{"formula": "In4GaAlSb6", "sg": "Pmm2", "case": "P substituting for Sb (site 1 of 6), 1 in 12", "xc": "HISS", "remark": "doubtful", "density of electronic states g(E) within roughly 0.4 eV on either side of the Fermi level [states/eV per atom]": 0.243}
{"formula": "CuLaMg", "sg": "P-62m, hexagonal", "case": "neutral La antisite on the Cu site (La_Cu) (9-fold site), 27-atom host supercell", "xc": "HSE06", "density of electronic states g(E) within roughly 0.4 eV on either side of the Fermi level [states/eV per atom]": 0.694}
{"formula": "Ni7PtGe8", "sg": "Cm, monoclinic", "case": "Co substitutional on Ni (Co_Ni) (site 4 of 5), substitution level 1/14", "xc": "r²SCAN+rVV10", "density of electronic states g(E) within roughly 0.4 eV on either side of the Fermi level [states/eV per atom]": 0.299}
{"formula": "TiMnCu4Ga2", "sg": "P4/mmm", "xc": "GAM", "density of electronic states g(E) within roughly 0.4 eV on either side of the Fermi level [states/eV per atom]": 0.366, "spin polarization near the Fermi level [%]": 6.88, "largest local spin magnetic moment μ_spin [Bohr magnetons]": 3.868}
{"formula": "HfPd8Al2", "sg": "Immm", "case": "neutral Al vacancy, 33-atom cell", "xc": "r²SCAN", "density of electronic states g(E) within roughly 0.4 eV on either side of the Fermi level [states/eV per atom]": 0.351}
{"formula": "ζ-Fe2N-type W2C", "case": "Cr substitutional on W (Cr_W), substitution level 1/16", "xc": "HISS", "density of electronic states g(E) within roughly 0.4 eV on either side of the Fermi level [states/eV per atom]": 0.379}
{"formula": "Al3Mg9Ba", "sg": "P-1, triclinic", "case": "neutral Mg self-interstitial (Mg_i), 26-atom host supercell", "xc": "HSE06", "density of electronic states g(E) within roughly 0.4 eV on either side of the Fermi level [states/eV per atom]": 0.328}
{"formula": "Sc3NiAu2", "sg": "P-3m1", "xc": "r²SCAN+SOC", "density of electronic states g(E) within roughly 0.4 eV on either side of the Fermi level [states/eV per atom]": 0.670}
{"formula": "Cu2SiTe4", "sg": "P-42m", "case": "Al substituting for Cu, 1 in 8", "xc": "r²SCAN", "density of electronic states g(E) within roughly 0.4 eV on either side of the Fermi level [states/eV per atom]": 0.585}
{"formula": "PtPd3Ni4", "sg": "C2/m", "case": "Zn substituting for Pd (next to 8 Ni and 4 Pd), 1 in 12", "xc": "r²SCAN", "remark": "doubtful: the cells may be in different spin or electronic states, so their differences needn't come from the stated change", "density of electronic states g(E) within roughly 0.4 eV on either side of the Fermi level [states/eV per atom]": 0.943, "spin polarization near the Fermi level [%]": -64.48, "largest local spin magnetic moment μ_spin [Bohr magnetons]": 0.977}
{"formula": "Ag4Pt7IrZr4", "sg": "C2/m, monoclinic", "case": "close dopant pair", "xc": "HSEsol", "density of electronic states g(E) within roughly 0.4 eV on either side of the Fermi level [states/eV per atom]": 0.310}
{"formula": "AgAl", "sg": "R-3m", "case": "Sn substituting for Al (next to 3 Ag and 9 Al), 1 in 16", "xc": "LDA", "remark": "doubtful", "density of electronic states g(E) within roughly 0.4 eV on either side of the Fermi level [states/eV per atom]": 0.285}
{"formula": "Zn2MnBa2As2O2", "sg": "I4/mmm, tetragonal", "case": "neutral Zn monovacancy (V_Zn), 36-atom host supercell", "xc": "HSE06", "density of electronic states g(E) within roughly 0.4 eV on either side of the Fermi level [states/eV per atom]": 0.127, "spin polarization near the Fermi level [%]": 31.01, "net spin magnetisation per cell [Bohr magnetons]": 18.68, "largest local spin magnetic moment μ_spin [Bohr magnetons]": 4.141}
{"formula": "CuSrO2", "sg": "Cmcm, orthorhombic", "case": "Ru substitutional on Cu (Ru_Cu), substitution level 1/8", "xc": "r²SCAN", "density of electronic states g(E) within roughly 0.4 eV on either side of the Fermi level [states/eV per atom]": 0.196}
{"formula": "Pd3Rh", "sg": "Pm-3m, cubic", "case": "neutral Rh monovacancy (V_Rh), 32-atom host supercell", "xc": "BEEF-vdW", "density of electronic states g(E) within roughly 0.4 eV on either side of the Fermi level [states/eV per atom]": 1.868}
{"formula": "AuTi6As2", "sg": "P31m, trigonal", "case": "neutral Ti monovacancy (V_Ti) (11-fold site), 27-atom host supercell", "xc": "HSE06", "remark": "doubtful: a label or description may not fit the structure that was computed", "density of electronic states g(E) within roughly 0.4 eV on either side of the Fermi level [states/eV per atom]": 0.580}
{"formula": "In3PtLaMg", "sg": "Pmma, orthorhombic", "xc": "MVS", "density of electronic states g(E) within roughly 0.4 eV on either side of the Fermi level [states/eV per atom]": 0.284}
{"formula": "In2Sc6O", "sg": "Fm-3m, cubic", "case": "Si substitutional on In (Si_In), substitution level 1/8", "xc": "r²SCAN+SOC", "density of electronic states g(E) within roughly 0.4 eV on either side of the Fermi level [states/eV per atom]": 1.013}
{"formula": "InZr5", "sg": "P-62m, hexagonal", "case": "Mo substitutional on Zr (Mo_Zr) (next to 2 In and 10 Zr), substitution level 1/30", "xc": "mBEEF", "density of electronic states g(E) within roughly 0.4 eV on either side of the Fermi level [states/eV per atom]": 0.985}
{"formula": "Ag4Sc", "sg": "I4/m, tetragonal", "case": "Pb substitutional on Ag (Pb_Ag), Pb doping level: 6.25%", "xc": "LDA", "density of electronic states g(E) within roughly 0.4 eV on either side of the Fermi level [states/eV per atom]": 0.362}
{"formula": "PdMg11Ca", "sg": "C2/m, monoclinic", "case": "neutral Ca monovacancy (V_Ca), 52-atom host supercell", "xc": "HSE06", "density of electronic states g(E) within roughly 0.4 eV on either side of the Fermi level [states/eV per atom]": 0.409}
{"formula": "Ir2La5Sb", "sg": "Fmmm, orthorhombic", "case": "neutral Sb monovacancy (V_Sb), 32-atom host supercell", "xc": "r²SCAN+D3(BJ)-ATM", "density of electronic states g(E) within roughly 0.4 eV on either side of the Fermi level [states/eV per atom]": 0.875}
{"formula": "L12 Co3Ti", "xc": "r²SCAN", "remark": "doubtful", "density of electronic states g(E) within roughly 0.4 eV on either side of the Fermi level [states/eV per atom]": 0.754, "spin polarization near the Fermi level [%]": -87.87, "largest local spin magnetic moment μ_spin [Bohr magnetons]": 1.310}
{"formula": "Al2Ca6O", "sg": "C2/m, monoclinic", "case": "neutral O self-interstitial (O_i), 36-atom host supercell", "xc": "LDA", "density of electronic states g(E) within roughly 0.4 eV on either side of the Fermi level [states/eV per atom]": 0.679}